Relaxed structures from a DFT study of CO2 adsorbed on bare Ta(110)

They can include metastable forms and reference structures, such as a clean host or a free molecule. Learned potentials proposed many of the starting structures, and made any amorphous part.

A slab (CO2Ta64), relaxed in r2SCAN+rVV10 with the first 32 atoms held:
67
Lattice="11.4097 0 0 -3.8032 10.7572 0 0 0 24" pbc="T T F"
Ta 0.951 1.345 5
Ta 3.803 1.345 5
Ta 6.656 1.345 5
Ta 9.508 1.345 5
Ta 0 4.034 5
Ta 2.852 4.034 5
Ta 5.705 4.034 5
Ta 8.557 4.034 5
Ta -0.951 6.723 5
Ta 1.902 6.723 5
Ta 4.754 6.723 5
Ta 7.606 6.723 5
Ta -1.902 9.412 5
Ta 0.951 9.412 5
Ta 3.803 9.412 5
Ta 6.656 9.412 5
Ta 0 0 7.329
Ta 2.852 0 7.329
Ta 5.705 0 7.329
Ta 8.557 0 7.329
Ta -0.951 2.689 7.329
Ta 1.902 2.689 7.329
Ta 4.754 2.689 7.329
Ta 7.606 2.689 7.329
Ta -1.902 5.379 7.329
Ta 0.951 5.379 7.329
Ta 3.803 5.379 7.329
Ta 6.656 5.379 7.329
Ta -2.852 8.068 7.329
Ta 0 8.068 7.329
Ta 2.852 8.068 7.329
Ta 5.705 8.068 7.329
Ta 0.942 1.345 9.633
Ta 9.505 1.341 9.642
Ta 5.703 4.04 9.649
Ta 8.555 4.034 9.642
Ta 4.768 6.728 9.613
Ta 7.608 6.724 9.645
Ta -1.904 9.409 9.634
Ta 0.95 9.417 9.647
Ta 3.807 9.415 9.638
Ta 6.655 9.41 9.648
Ta 3.796 1.345 9.681
Ta 6.647 1.347 9.655
Ta -0.007 4.041 9.659
Ta 2.849 4.028 9.661
Ta -0.949 6.724 9.65
Ta 1.901 6.728 9.659
Ta 0.006 0.044 11.873
Ta 7.641 2.656 11.889
Ta 10.413 2.713 11.875
Ta 0.869 5.442 11.916
Ta 3.877 5.444 11.928
Ta 6.689 5.356 11.884
Ta 9.463 5.418 11.89
Ta 5.677 8.024 11.879
Ta -0.037 8.088 11.9
Ta 2.82 8.121 11.879
Ta 8.529 8.109 11.886
Ta -0.939 10.673 11.879
Ta 1.964 10.728 11.885
Ta 4.789 10.728 11.887
Ta 1.857 2.649 11.976
Ta 4.806 2.666 11.964
C 3.375 3.874 13.295
O 2.03 4.348 13.317
O 3.469 2.636 13.731

A slab (CO2Ta64), relaxed in r2SCAN+rVV10 with the first 32 atoms held:
67
Lattice="11.4097 0 0 -3.8032 10.7572 0 0 0 24" pbc="T T F"
Ta 0.951 1.345 5
Ta 3.803 1.345 5
Ta 6.656 1.345 5
Ta 9.508 1.345 5
Ta 0 4.034 5
Ta 2.852 4.034 5
Ta 5.705 4.034 5
Ta 8.557 4.034 5
Ta -0.951 6.723 5
Ta 1.902 6.723 5
Ta 4.754 6.723 5
Ta 7.606 6.723 5
Ta -1.902 9.412 5
Ta 0.951 9.412 5
Ta 3.803 9.412 5
Ta 6.656 9.412 5
Ta 0 0 7.329
Ta 2.852 0 7.329
Ta 5.705 0 7.329
Ta 8.557 0 7.329
Ta -0.951 2.689 7.329
Ta 1.902 2.689 7.329
Ta 4.754 2.689 7.329
Ta 7.606 2.689 7.329
Ta -1.902 5.379 7.329
Ta 0.951 5.379 7.329
Ta 3.803 5.379 7.329
Ta 6.656 5.379 7.329
Ta -2.852 8.068 7.329
Ta 0 8.068 7.329
Ta 2.852 8.068 7.329
Ta 5.705 8.068 7.329
Ta 0.95 1.343 9.645
Ta 3.803 1.347 9.643
Ta 6.658 1.348 9.643
Ta 9.51 1.346 9.648
Ta 0 4.019 9.613
Ta 2.846 4.034 9.649
Ta 8.556 4.029 9.638
Ta 7.602 6.723 9.647
Ta 3.8 9.42 9.634
Ta 6.658 9.416 9.634
Ta 5.699 4.041 9.654
Ta -0.955 6.722 9.66
Ta 1.906 6.728 9.661
Ta 4.751 6.73 9.681
Ta -1.901 9.41 9.651
Ta 0.942 9.416 9.659
Ta 2.8 0.029 11.891
Ta 5.667 0.035 11.876
Ta 11.361 0.013 11.886
Ta -0.919 2.731 11.879
Ta 1.934 2.666 11.884
Ta 4.797 2.668 11.888
Ta 7.645 2.666 11.887
Ta 0.914 5.289 11.927
Ta 6.704 5.33 11.885
Ta 9.446 5.391 11.88
Ta -0.087 8.124 11.917
Ta 5.789 8.085 11.879
Ta 8.526 8.096 11.9
Ta 4.714 10.737 11.873
Ta 3.842 5.338 11.965
Ta 2.875 8.122 11.976
C 2.226 6.283 13.296
O 1.331 7.394 13.318
O 3.425 6.608 13.731

A slab (CO2Ta64), relaxed in r2SCAN+rVV10 with the first 32 atoms held:
67
Lattice="11.4097 0 0 -3.8032 10.7572 0 0 0 24" pbc="T T F"
Ta 0.951 1.345 5
Ta 3.803 1.345 5
Ta 6.656 1.345 5
Ta 9.508 1.345 5
Ta 0 4.034 5
Ta 2.852 4.034 5
Ta 5.705 4.034 5
Ta 8.557 4.034 5
Ta -0.951 6.723 5
Ta 1.902 6.723 5
Ta 4.754 6.723 5
Ta 7.606 6.723 5
Ta -1.902 9.412 5
Ta 0.951 9.412 5
Ta 3.803 9.412 5
Ta 6.656 9.412 5
Ta 0 0 7.329
Ta 2.852 0 7.329
Ta 5.705 0 7.329
Ta 8.557 0 7.329
Ta -0.951 2.689 7.329
Ta 1.902 2.689 7.329
Ta 4.754 2.689 7.329
Ta 7.606 2.689 7.329
Ta -1.902 5.379 7.329
Ta 0.951 5.379 7.329
Ta 3.803 5.379 7.329
Ta 6.656 5.379 7.329
Ta -2.852 8.068 7.329
Ta 0 8.068 7.329
Ta 2.852 8.068 7.329
Ta 5.705 8.068 7.329
Ta 0.937 1.341 9.614
Ta 9.507 1.344 9.645
Ta 0.001 4.028 9.65
Ta 8.559 4.034 9.643
Ta 4.762 6.722 9.634
Ta 7.609 6.727 9.643
Ta -1.906 9.41 9.639
Ta 0.952 9.408 9.646
Ta 3.806 9.416 9.634
Ta 6.656 9.415 9.648
Ta 3.804 1.339 9.659
Ta 6.654 1.344 9.65
Ta 2.855 4.04 9.661
Ta 5.712 4.027 9.658
Ta -0.943 6.721 9.655
Ta 1.909 6.723 9.681
Ta 0.028 0.045 11.879
Ta 1.83 2.626 11.927
Ta 4.834 2.626 11.916
Ta 7.651 2.65 11.89
Ta 10.425 2.711 11.885
Ta 6.699 5.355 11.875
Ta 9.472 5.412 11.888
Ta 5.699 8.025 11.873
Ta -0.063 8.099 11.886
Ta 8.521 8.097 11.887
Ta 2.841 8.151 11.879
Ta -0.918 10.703 11.879
Ta 1.939 10.737 11.9
Ta 4.781 10.717 11.887
Ta 0.897 5.403 11.965
Ta 3.845 5.415 11.977
O 3.664 3.714 13.315
C 2.324 4.197 13.294
O 2.234 5.435 13.731

A slab (CO2Ta64), relaxed in r2SCAN+rVV10 with the first 32 atoms held:
67
Lattice="11.4097 0 0 -3.8032 10.7572 0 0 0 24" pbc="T T F"
Ta 0.951 1.345 5
Ta 3.803 1.345 5
Ta 6.656 1.345 5
Ta 9.508 1.345 5
Ta 0 4.034 5
Ta 2.852 4.034 5
Ta 5.705 4.034 5
Ta 8.557 4.034 5
Ta -0.951 6.723 5
Ta 1.902 6.723 5
Ta 4.754 6.723 5
Ta 7.606 6.723 5
Ta -1.902 9.412 5
Ta 0.951 9.412 5
Ta 3.803 9.412 5
Ta 6.656 9.412 5
Ta 0 0 7.329
Ta 2.852 0 7.329
Ta 5.705 0 7.329
Ta 8.557 0 7.329
Ta -0.951 2.689 7.329
Ta 1.902 2.689 7.329
Ta 4.754 2.689 7.329
Ta 7.606 2.689 7.329
Ta -1.902 5.379 7.329
Ta 0.951 5.379 7.329
Ta 3.803 5.379 7.329
Ta 6.656 5.379 7.329
Ta -2.852 8.068 7.329
Ta 0 8.068 7.329
Ta 2.852 8.068 7.329
Ta 5.705 8.068 7.329
Ta 0.953 1.346 9.648
Ta 3.803 1.343 9.645
Ta 6.655 1.347 9.643
Ta 9.51 1.348 9.642
Ta -0.001 4.029 9.638
Ta 2.853 4.02 9.613
Ta 5.698 4.034 9.649
Ta -0.956 6.723 9.647
Ta -1.899 9.416 9.634
Ta 6.652 9.42 9.634
Ta 8.552 4.041 9.654
Ta 1.897 6.722 9.66
Ta 4.759 6.729 9.662
Ta 7.603 6.73 9.681
Ta 0.951 9.411 9.651
Ta 3.794 9.417 9.658
Ta 2.804 0.012 11.886
Ta 5.653 0.029 11.891
Ta 8.52 0.036 11.875
Ta -0.912 2.666 11.887
Ta 1.934 2.731 11.879
Ta 4.786 2.665 11.884
Ta 7.649 2.669 11.889
Ta -1.854 5.33 11.886
Ta 3.766 5.288 11.928
Ta 0.889 5.39 11.879
Ta -2.769 8.085 11.88
Ta -0.031 8.095 11.9
Ta 2.766 8.125 11.916
Ta 7.567 10.737 11.873
Ta 6.694 5.338 11.965
Ta 5.729 8.123 11.977
C 5.077 6.284 13.297
O 4.184 7.395 13.318
O 6.276 6.607 13.733

A slab (CO2Ta64), relaxed in r2SCAN+rVV10 with the first 32 atoms held:
67
Lattice="11.4097 0 0 -3.8032 10.7572 0 0 0 24" pbc="T T F"
Ta 0.951 1.345 5
Ta 3.803 1.345 5
Ta 6.656 1.345 5
Ta 9.508 1.345 5
Ta 0 4.034 5
Ta 2.852 4.034 5
Ta 5.705 4.034 5
Ta 8.557 4.034 5
Ta -0.951 6.723 5
Ta 1.902 6.723 5
Ta 4.754 6.723 5
Ta 7.606 6.723 5
Ta -1.902 9.412 5
Ta 0.951 9.412 5
Ta 3.803 9.412 5
Ta 6.656 9.412 5
Ta 0 0 7.329
Ta 2.852 0 7.329
Ta 5.705 0 7.329
Ta 8.557 0 7.329
Ta -0.951 2.689 7.329
Ta 1.902 2.689 7.329
Ta 4.754 2.689 7.329
Ta 7.606 2.689 7.329
Ta -1.902 5.379 7.329
Ta 0.951 5.379 7.329
Ta 3.803 5.379 7.329
Ta 6.656 5.379 7.329
Ta -2.852 8.068 7.329
Ta 0 8.068 7.329
Ta 2.852 8.068 7.329
Ta 5.705 8.068 7.329
Ta 6.67 1.342 9.631
Ta 9.52 1.31 9.623
Ta 0.942 1.351 9.64
Ta 3.798 1.37 9.625
Ta 5.683 4.021 9.647
Ta 8.522 3.962 9.571
Ta 1.897 6.761 9.644
Ta 3.842 9.406 9.633
Ta 6.679 9.387 9.641
Ta 1.015 9.486 9.561
Ta -0.019 4.041 9.705
Ta 2.841 4.053 9.664
Ta 4.755 6.707 9.675
Ta 7.617 6.685 9.671
Ta -1.87 9.413 9.677
Ta -0.932 6.702 9.778
Ta 5.772 0.044 11.92
Ta 2.809 0.129 11.899
Ta -0.892 2.561 11.884
Ta 4.795 2.595 11.919
Ta 7.625 2.635 11.906
Ta 1.925 2.711 11.858
Ta 6.609 5.336 11.921
Ta -2.797 8.014 11.901
Ta 5.751 8.079 11.878
Ta 0.167 8.437 11.854
Ta 4.775 10.716 11.89
Ta 7.572 10.734 11.902
Ta 9.252 5.072 11.961
Ta 3.937 5.216 11.977
Ta 2.937 8.003 11.977
Ta 0.954 5.553 12.106
C -0.971 6.827 12.496
O 2.551 6.319 13.043
O -0.714 5.657 13.331

A slab (CO2Ta64), relaxed in rev-vdW-DF2 with the first 32 atoms held:
67
Lattice="11.4314 0 0 -3.8105 10.7776 0 0 0 24.0456" pbc="T T F"
Ta 0.953 1.348 5.009
Ta 3.81 1.348 5.009
Ta 6.669 1.348 5.009
Ta 9.526 1.348 5.009
Ta 0 4.042 5.009
Ta 2.857 4.042 5.009
Ta 5.716 4.042 5.009
Ta 8.573 4.042 5.009
Ta -0.953 6.736 5.009
Ta 1.906 6.736 5.009
Ta 4.763 6.736 5.009
Ta 7.621 6.736 5.009
Ta -1.906 9.43 5.009
Ta 0.953 9.43 5.009
Ta 3.81 9.43 5.009
Ta 6.669 9.43 5.009
Ta 0 0 7.343
Ta 2.857 0 7.343
Ta 5.716 0 7.343
Ta 8.573 0 7.343
Ta -0.953 2.694 7.343
Ta 1.906 2.694 7.343
Ta 4.763 2.694 7.343
Ta 7.621 2.694 7.343
Ta -1.906 5.389 7.343
Ta 0.953 5.389 7.343
Ta 3.81 5.389 7.343
Ta 6.669 5.389 7.343
Ta -2.857 8.083 7.343
Ta 0 8.083 7.343
Ta 2.857 8.083 7.343
Ta 5.716 8.083 7.343
Ta -0.002 4.024 9.629
Ta 0.953 1.344 9.661
Ta 3.811 1.349 9.662
Ta 9.527 1.347 9.663
Ta 6.67 1.352 9.66
Ta 2.851 4.043 9.668
Ta 8.571 4.037 9.657
Ta 5.708 4.051 9.673
Ta -0.953 6.732 9.68
Ta 1.91 6.742 9.687
Ta 4.757 6.743 9.699
Ta 7.618 6.735 9.664
Ta -1.903 9.427 9.669
Ta 0.948 9.432 9.681
Ta 3.809 9.439 9.651
Ta 6.672 9.434 9.652
Ta 2.815 0.02 11.906
Ta 5.687 0.039 11.894
Ta 11.392 0.011 11.902
Ta -0.928 2.726 11.897
Ta 1.934 2.671 11.899
Ta 4.797 2.684 11.904
Ta 7.652 2.674 11.904
Ta 0.913 5.284 11.948
Ta 6.708 5.346 11.901
Ta 9.478 5.394 11.896
Ta -0.081 8.133 11.941
Ta 5.801 8.099 11.894
Ta 8.549 8.104 11.915
Ta 4.732 10.756 11.892
Ta 3.842 5.358 11.992
Ta 2.893 8.143 12.004
C 2.192 6.32 13.341
O 1.358 7.488 13.382
O 3.416 6.588 13.776

A slab (CO2Ta64), relaxed in vdW-DF2 with the first 32 atoms held:
67
Lattice="11.7143 0 0 -3.9048 11.0444 0 0 0 24.6408" pbc="T T F"
Ta 0.976 1.381 5.133
Ta 3.905 1.381 5.133
Ta 6.834 1.381 5.133
Ta 9.762 1.381 5.133
Ta 0 4.142 5.133
Ta 2.928 4.142 5.133
Ta 5.857 4.142 5.133
Ta 8.786 4.142 5.133
Ta -0.976 6.902 5.133
Ta 1.953 6.902 5.133
Ta 4.881 6.902 5.133
Ta 7.809 6.902 5.133
Ta -1.953 9.663 5.133
Ta 0.976 9.663 5.133
Ta 3.905 9.663 5.133
Ta 6.834 9.663 5.133
Ta 0 0 7.525
Ta 2.928 0 7.525
Ta 5.857 0 7.525
Ta 8.786 0 7.525
Ta -0.976 2.761 7.525
Ta 1.953 2.761 7.525
Ta 4.881 2.761 7.525
Ta 7.809 2.761 7.525
Ta -1.953 5.523 7.525
Ta 0.976 5.523 7.525
Ta 3.905 5.523 7.525
Ta 6.834 5.523 7.525
Ta -2.928 8.283 7.525
Ta 0 8.283 7.525
Ta 2.928 8.283 7.525
Ta 5.857 8.283 7.525
Ta 0.974 1.373 9.895
Ta 3.905 1.384 9.902
Ta 6.832 1.392 9.894
Ta 9.759 1.383 9.905
Ta -0.015 4.112 9.852
Ta 2.915 4.147 9.902
Ta 8.776 4.14 9.895
Ta 5.844 4.156 9.902
Ta -0.969 6.897 9.926
Ta 1.962 6.909 9.942
Ta 4.873 6.916 9.94
Ta 7.808 6.903 9.904
Ta -1.944 9.658 9.905
Ta 0.977 9.662 9.934
Ta 3.912 9.682 9.878
Ta 6.842 9.67 9.884
Ta 2.881 0.011 12.197
Ta 11.67 0.012 12.187
Ta 5.824 0.081 12.184
Ta 1.974 2.735 12.18
Ta 7.833 2.747 12.193
Ta -0.957 2.796 12.194
Ta 4.907 2.78 12.195
Ta 0.904 5.363 12.243
Ta 6.839 5.477 12.184
Ta 9.714 5.522 12.185
Ta 5.961 8.311 12.18
Ta 8.775 8.309 12.207
Ta -0.097 8.354 12.246
Ta 4.838 11.013 12.19
Ta 3.921 5.5 12.275
Ta 3.019 8.418 12.298
C 2.091 6.57 13.667
O 1.431 7.851 13.722
O 3.357 6.699 14.066

A slab (CO2Ta64), relaxed in rev-vdW-DF2 with the first 32 atoms held:
67
Lattice="11.4314 0 0 -3.8105 10.7776 0 0 0 24.0456" pbc="T T F"
Ta 0.953 1.348 5.009
Ta 3.81 1.348 5.009
Ta 6.669 1.348 5.009
Ta 9.526 1.348 5.009
Ta 0 4.042 5.009
Ta 2.857 4.042 5.009
Ta 5.716 4.042 5.009
Ta 8.573 4.042 5.009
Ta -0.953 6.736 5.009
Ta 1.906 6.736 5.009
Ta 4.763 6.736 5.009
Ta 7.621 6.736 5.009
Ta -1.906 9.43 5.009
Ta 0.953 9.43 5.009
Ta 3.81 9.43 5.009
Ta 6.669 9.43 5.009
Ta 0 0 7.343
Ta 2.857 0 7.343
Ta 5.716 0 7.343
Ta 8.573 0 7.343
Ta -0.953 2.694 7.343
Ta 1.906 2.694 7.343
Ta 4.763 2.694 7.343
Ta 7.621 2.694 7.343
Ta -1.906 5.389 7.343
Ta 0.953 5.389 7.343
Ta 3.81 5.389 7.343
Ta 6.669 5.389 7.343
Ta -2.857 8.083 7.343
Ta 0 8.083 7.343
Ta 2.857 8.083 7.343
Ta 5.716 8.083 7.343
Ta 3.809 1.349 9.642
Ta 6.669 1.339 9.648
Ta 8.582 4.044 9.648
Ta 7.62 6.737 9.642
Ta 9.525 1.349 9.673
Ta 0.94 1.36 9.679
Ta 2.853 4.042 9.667
Ta 5.724 4.036 9.662
Ta -0.005 4.052 9.662
Ta 1.902 6.738 9.672
Ta 4.761 6.741 9.667
Ta -0.954 6.759 9.7
Ta -1.922 9.442 9.693
Ta 0.93 9.424 9.699
Ta 3.799 9.432 9.662
Ta 6.652 9.438 9.679
Ta 8.522 0.009 11.902
Ta 11.337 0.067 11.943
Ta 4.767 2.65 11.888
Ta 1.873 2.742 11.909
Ta 7.61 2.702 11.885
Ta 10.454 2.739 11.902
Ta 3.92 5.312 11.874
Ta -1.884 5.403 11.864
Ta 6.711 5.4 11.888
Ta 5.66 8.098 11.908
Ta 1.899 10.754 11.864
Ta 2.834 0.08 11.964
Ta 0.991 5.408 11.97
Ta 2.852 8.04 11.971
Ta 8.491 8.08 11.964
Ta -0.061 8.127 12.144
O 1.452 7.056 13.114
C -1.439 9.101 13.243
O -2.541 9.88 13.383

A slab (CO2Ta64), relaxed in vdW-DF2 with the first 32 atoms held:
67
Lattice="11.7143 0 0 -3.9048 11.0444 0 0 0 24.6408" pbc="T T F"
Ta 0.976 1.381 5.133
Ta 3.905 1.381 5.133
Ta 6.834 1.381 5.133
Ta 9.762 1.381 5.133
Ta 0 4.142 5.133
Ta 2.928 4.142 5.133
Ta 5.857 4.142 5.133
Ta 8.786 4.142 5.133
Ta -0.976 6.902 5.133
Ta 1.953 6.902 5.133
Ta 4.881 6.902 5.133
Ta 7.809 6.902 5.133
Ta -1.953 9.663 5.133
Ta 0.976 9.663 5.133
Ta 3.905 9.663 5.133
Ta 6.834 9.663 5.133
Ta 0 0 7.525
Ta 2.928 0 7.525
Ta 5.857 0 7.525
Ta 8.786 0 7.525
Ta -0.976 2.761 7.525
Ta 1.953 2.761 7.525
Ta 4.881 2.761 7.525
Ta 7.809 2.761 7.525
Ta -1.953 5.523 7.525
Ta 0.976 5.523 7.525
Ta 3.905 5.523 7.525
Ta 6.834 5.523 7.525
Ta -2.928 8.283 7.525
Ta 0 8.283 7.525
Ta 2.928 8.283 7.525
Ta 5.857 8.283 7.525
Ta 0.961 1.396 9.921
Ta 3.905 1.385 9.874
Ta 6.835 1.373 9.887
Ta 9.761 1.382 9.915
Ta 2.921 4.142 9.905
Ta 5.864 4.136 9.905
Ta 8.793 4.143 9.887
Ta -0.006 4.152 9.901
Ta -0.978 6.929 9.939
Ta 1.949 6.905 9.905
Ta 4.878 6.91 9.905
Ta 7.806 6.901 9.874
Ta -1.972 9.678 9.925
Ta 0.951 9.657 9.938
Ta 3.893 9.666 9.901
Ta 6.814 9.672 9.921
Ta 8.734 0.008 12.194
Ta 2.91 0.102 12.245
Ta 11.603 0.079 12.229
Ta 4.881 2.704 12.179
Ta 1.918 2.825 12.203
Ta 7.797 2.77 12.175
Ta 10.714 2.807 12.193
Ta 4.029 5.435 12.155
Ta -1.931 5.54 12.15
Ta 6.887 5.541 12.179
Ta 5.785 8.295 12.202
Ta 8.684 8.268 12.245
Ta 1.943 11.018 12.15
Ta 1.011 5.555 12.26
Ta 2.909 8.239 12.261
Ta -0.099 8.354 12.443
O 1.449 7.258 13.402
C -1.501 9.345 13.539
O -2.608 10.127 13.7
